Simulation summary

compound & symmetry & method & calculated energy gap [eV] & expt. \\
\hline
monoclinic C$_3$H$_5$AuClN & P2$_1$/m & evGW0@r2SCAN & 6.08 & - \\
orthorhombic RhAsS & Pmn2$_1$ & evGW0@r2SCAN & 1.00 & RhAsS (phase not stated): band gap = 1.2 eV \\